Simulation summary

Q: What does r²SCAN give for orthorhombic Ru5Ta3 (Cmmm, No. 65)?
A: The electrons per atom (filled shells, Ta 5d) is 3.7, the band centre from the Fermi level (filled shells, Ta 5d) is -3.11 eV, the electrons per atom (filled shells, Ru 4d) is 7.3 and the band centre from the Fermi level (filled shells, Ru 4d) is -2.76 eV.